r²SCAN gives Sn8Ge3Si (space group P-4) a modulus of elasticity in shear of 29 GPa and a modulus of elasticity of 73 GPa.
r²SCAN predicts that Sn2GeTe3 (space group P3_1) has a κ_lat along the a axis at 300 K from the phonon Boltzmann equation in r2SCAN of 1.30 W/(m·K), a lattice thermal cond. κ_latt ∥ b (T = 300 K, r2SCAN, Boltzmann eq.) of 1.30 W/(m·K), a lattice contribution to the c-axis thermal conductivity at 300 K from Boltzmann transport theory at the r2SCAN level of 0.83 W/(m·K), a phonon mean free path at 50% cumulative lattice thermal conductivity at 300 K (BTE, r2SCAN) of 15.1 nm, an average lattice thermal conductivity κL at 300 K without isotope scattering (Boltzmann transport equation, r2SCAN) of 1.15 W/(m·K) and a four-phonon scattering rate of heat-carrying phonons normalized to their total rate at 300 K (Boltzmann equation, r2SCAN functional) of 11.7 %.
r²SCAN gives Ta2NbC2N (space group P6_3/mmc) a volumetric mass density of 12.36 g/cm3, a formation energy ΔEcp relative to the most competing phases of 57 meV atom⁻¹, a cohesive energy Ec of 7.91 eV per atom and an electronic density of states at the Fermi level N(EF) of 0.25 per eV per atom.
r2SCAN+rVV10 predicts that CsAgSiTe3 (space group P222_1) has a ΔEf of -0.4 eV per atom.